* Ga4 Ir1 Ru2 Sr1 (R-3m, rhombohedral), platinum substitutional on iridium (Pt_Ir), 1 in 4: r2SCAN+rVV10+SOC average DOS within approximately ±0.4 eV of the Fermi level 0.476 states/eV per atom
* Pt1 Sb1 Si1 (Pbca, orthorhombic), neutral antimony on the platinum site (Sb_Pt), 24-atom cell, from the pure elements: r2SCAN+D3(BJ)+SOC (remark: doubtful: it includes the strain energy of another functional's geometry) defect formation enthalpy ΔH_f 4.2 eV
* Al2 Sn1 Zr5 (Fmmm, orthorhombic): r2SCAN a-axis lattice constant 10.44 Å, lattice parameter b 10.45 Å, c 12.55 Å
* Pd5 Zr3(110) (P4/mmm, tetragonal), 12.2 Å film: HSE06 average DOS within approximately ±0.2 eV of the Fermi level 0.439 states/eV per atom